Computed values

optB88-vdW//rev-vdW-DF2 run on Mo/N-terminated β-Mo2N(001) with an adsorbed layer of NO, 1.08 nm² cell (remark: not checked against measurements) finished: average binding energy per adsorbate at 0.9 per nm², with negative meaning bound = -3.75 eV, average binding energy per adsorbate at 1.9 per nm², with negative meaning bound = -3.73 eV, average binding energy per adsorbate at 2.8 per nm², with negative meaning bound = -3.64 eV, average binding energy per adsorbate at 5.6 per nm², with negative meaning bound = -3.25 eV, average binding energy per adsorbate at 10.2 per nm², with negative meaning bound = -2.66 eV, average binding energy per adsorbate at 11.1 per nm², with negative meaning bound = -2.61 eV